Computed values

Calculations on the In(Ge) defect (next to 3 Ge and 1 Sn) in ordered Sn0.25Ge0.75 (P63mc, hexagonal) (1 in 24) with r²SCAN yield a substitution energy E_sub of 0.14 eV.